Calculated properties

clean W(110), H2 adsorbed on a full inhibitor layer of butyl(dimethylamino)dimethylsilane (bound by SiMe2(nBu)(NMe2) → SiC8H20N* + ½ H2; 2.0 per nm²), 1.48 nm² cell; r2SCAN+rVV10 (remark: this method missed its lab check on layers' densities and losses); molecular adsorption energy (negative if bound) -0.06 eV
clean Ru(0001), reaction [C8H17O3P]H* + RuO4 → [C8H17O3P]ORuO2(OH)* at a full inhibitor layer of octylphosphonic acid (bound by OctPO3H2 → PC8H18O3* + ½ H2; 5.7 per nm²), 1.57 nm² cell; r2SCAN+rVV10; Bader charge of the reacting C atom at the transition state -0.06 e; Bader charge of the reacting H atom at the transition state 0.45 e
amorphous HfO2 with 6.7 OH per nm², tetrakis(dimethylamido)hafnium adsorbed on a full inhibitor layer of benzoic acid (bound by PhCOOH + OH* → C7H5O2* + H2O; 5.0 per nm²), less one molecule per cell,, 1.19 nm² cell; rev-vdW-DF2//r2SCAN+rVV10 (remark: not checked against measurements; one patch of a glass that a learned potential made); molecular adsorption energy (negative if bound) -0.65 eV
amorphous SiO2 with 4.1×10¹⁴ OH/cm², reaction O-H* + LaCp3 → O-La(C5H5)2* + CpH (LaCp3 = tris(cyclopentadienyl)lanthanum) at a full inhibitor layer of (dimethylamino)trimethylsilane (bound by SiMe3(NMe2) + H* → SiC3H9* + C2H7N; 2.8 per nm²), less one molecule per cell,, 1.45 nm² cell, gas at 10 Pa; transition-state theory on rev-vdW-DF2//r2SCAN+rVV10 (remark: not checked against measurements; one patch of a glass that a learned potential made; the slab has a lower form; with estimated vibrations); log10 of the net rate per site in s⁻¹, ignoring competing reactions (150 °C) -0.3; log10 of the net rate per site in s⁻¹, ignoring competing reactions (250 °C) -0.7; log10 of the net rate per site in s⁻¹, ignoring competing reactions (350 °C) -0.9
clean Mo(110), reaction MoO2Cl2 → MoO2Cl2* (between the inhibitors) at a full inhibitor layer of octylphosphonic acid (bound by OctPO3H2 → PC8H18O3* + ½ H2; 5.9 per nm²), less one molecule per cell,, 1.54 nm² cell; optB88-vdW//r2SCAN+rVV10 (remark: not checked against measurements; a product has no bond to the surface, and might desorb; other bonds change too; the reference layer relaxed to a lower form); reaction energy (from the separated reactants to the adsorbed products) -2.48 eV
TiN(100) (clean surface), reaction C8H18O3P* + H2 → OctPO3H2 + H* at a full inhibitor layer of octylphosphonic acid (bound by OctPO3H2 → PC8H18O3* + ½ H2; 5.0 per nm²), 1.78 nm² cell, gas at 10 Pa; transition-state theory on optB88-vdW//r2SCAN+rVV10 (remark: r2SCAN+rVV10 missed its lab check on layers' densities and losses); Arrhenius activation energy of desorption of the gaseous product (250 °C) 3.49 eV; log10 of the rate constant of desorption of the gaseous product in s⁻¹ (250 °C) -10.0
clean Cu(111), reaction [C5H4N]* + HfCp2Me2 → Me* + [C5H4N]Hf(C5H5)2Me* (HfCp2Me2 = bis(cyclopentadienyl)dimethylhafnium) at a full inhibitor layer of pyridine (bound by pyridine → C5H4N* + ½ H2; 4.7 per nm²), less one molecule per cell,, 1.48 nm² cell; r2SCAN+rVV10 (remark: an unconfirmed saddle); Bader charge of the reacting Cu atom at the transition state 0.08 e; Bader charge of the reacting N atom at the transition state -1.33 e; Bader charge of the reacting Hf atom at the transition state 2.19 e; Bader charge of the reacting C atom at the transition state -0.46 e
Si0.5Ge0.5(100) terminated with OH on the Si atom and H on the Ge atom of every dimer, on alternate sides of the row, bis(ethylcyclopentadienyl)ruthenium adsorbed, 1.22 nm² cell; transition-state theory on optB88-vdW//r2SCAN+rVV10 (remark: not checked against measurements; one random arrangement of the alloy); Arrhenius activation energy of molecular desorption (250 °C) 1.03 eV; log10 of the rate constant of molecular desorption in s⁻¹ (150 °C) 5.2; log10 of the rate constant of molecular desorption in s⁻¹ (250 °C) 7.6; log10 of the rate constant of molecular desorption in s⁻¹ (350 °C) 9.1; log10 of the rate constant of molecular desorption in s⁻¹ (450 °C) 10.2
amorphous MoO3 with 4.1 OH per nm² (a model of molybdenum's native oxide), carrying the product of O-H* + MoO2Br2 → O-MoO2Br* + HBr, H2 adsorbed, 1.46 nm² cell; transition-state theory on rev-vdW-DF2//r2SCAN+rVV10 (remark: not checked against measurements; one patch of a glass that a learned potential made; the precursor's own reaction is doubtful); log10 of the rate constant of molecular desorption in s⁻¹ (150 °C) 12.3; log10 of the rate constant of molecular desorption in s⁻¹ (250 °C) 12.3; log10 of the rate constant of molecular desorption in s⁻¹ (350 °C) 12.3; log10 of the rate constant of molecular desorption in s⁻¹ (450 °C) 12.2
β-Si3N4(0001) with 6.0 OH and 6.0 NH per nm², carrying the product of O-H* + Ru(cymene)(chd) → O-Ru(cymene)(chd·H)*, reaction Ru(cymene)(chd·H)* + H2 → RuH(cymene)(chd·H)* + H* (with that H on an atom that held the fragment), 1.50 nm² cell, gas at 10 Pa; transition-state theory on ωB97M-V//r2SCAN+rVV10 (remark: not checked against measurements; a lower path may exist; the slab has a lower form; with estimated vibrations); log10 of the rate constant of the reaction from the adsorbed state in s⁻¹ (250 °C) 0.9
clean Co(0001), reaction Mo(NtBu)2(NMe2)2 → Mo(NtBu)(NMe2)2* + NtBu* (Mo(NtBu)2(NMe2)2 = bis(tert-butylimido)bis(dimethylamido)molybdenum), 1.47 nm² cell, gas at 10 Pa; transition-state theory on r2SCAN+rVV10 (remark: this method missed its lab check on sticking probabilities; a higher saddle may lie on the way); log10 of the net rate per site in s⁻¹, ignoring competing reactions (150 °C) 4.2; log10 of the net rate per site in s⁻¹, ignoring competing reactions (250 °C) 4.1; log10 of the net rate per site in s⁻¹, ignoring competing reactions (350 °C) 4.1; log10 of the net rate per site in s⁻¹, ignoring competing reactions (450 °C) 4.0
amorphous Al2O3 with 7.2×10¹⁴ OH/cm², reaction C8H11O2Si* + H2 → C8H12O2Si + H* at a full inhibitor layer of trimethoxy(phenyl)silane (bound by SiPh(OMe)3 + H* → SiC8H11O2* + CH4O; 1.8 per nm²), 1.11 nm² cell; r2SCAN+rVV10 (remark: one patch of a glass that a learned potential made; the slab has a lower form); lower bound on the transition state's imaginary frequency 1156 cm-1; zero-point correction to the transition-state energy (relative to the separated reactants) 0.11 eV
amorphous TiO2 at an OH density of 4.1 nm⁻², with the O-Ru(C5H5)(CO)2* product of RuCpEt(CO)2 + O-H* → O-Ru(C5H5)(CO)2* + C2H6, reaction Ru(C5H5)(CO)2* + H2 → RuH(CO)2* + CpH, 1.46 nm² cell, gas at 10 Pa; transition-state theory on ωB97M-V//r2SCAN+rVV10 (remark: not checked against measurements; one patch of a glass that a learned potential made; with estimated vibrations); log10 of the net rate per site in s⁻¹, ignoring competing reactions (150 °C) -28.7; log10 of the net rate per site in s⁻¹, ignoring competing reactions (250 °C) -22.5; log10 of the net rate per site in s⁻¹, ignoring competing reactions (350 °C) -18.3; log10 of the net rate per site in s⁻¹, ignoring competing reactions (450 °C) -15.3
Co native oxide surface model: wurtzite CoO(0001), 5.7 OH/nm², all bridging, reaction HfCl4 → HfCl3* + Cl* at a full inhibitor layer of (dimethylamino)trimethylsilane (bound by SiMe3(NMe2) + H* → SiC3H9* + C2H7N; 2.8 per nm²), less one molecule per cell,, 1.40 nm² cell, gas at 10 Pa; transition-state theory on r2SCAN+rVV10 (remark: not checked against measurements; with estimated vibrations); Arrhenius activation energy of the reaction from the adsorbed state (250 °C) 0.23 eV; log10 of the prefactor of the reaction from the adsorbed state in s⁻¹ (250 °C) 13.1; log10 of the rate constant of the reaction from the adsorbed state in s⁻¹ (250 °C) 10.9; log10 of the reverse rate constant in s⁻¹ (250 °C) 9.7; log10 of the forward rate per site in s⁻¹, ignoring the reverse reaction (250 °C) 4.1
disordered RuO2/Ru(0001) with 3.8 OH nm⁻², a stand-in for ruthenium's native oxide, reaction [C4H10O3P]H* + Ru(EtCp)2 → [C4H10O3P]Ru(EtCp)* + EtCpH (Ru(EtCp)2 = bis(ethylcyclopentadienyl)ruthenium) at a full inhibitor layer of butylphosphonic acid (bound by BuPO3H2 + OH* → PC4H10O3* + H2O; 3.8 per nm²), 1.57 nm² cell, gas at 10 Pa; transition-state theory on rev-vdW-DF2//r2SCAN+rVV10 (remark: not checked against measurements; a spectator ligand has slipped on or left its metal; from a constrained structure, not a true saddle; its electronic state is in doubt; one patch of a glass that a learned potential made; with estimated vibrations); log10 of the net rate per site in s⁻¹, ignoring competing reactions (150 °C) -28.0; log10 of the net rate per site in s⁻¹, ignoring competing reactions (250 °C) -22.9; log10 of the net rate per site in s⁻¹, ignoring competing reactions (350 °C) -19.3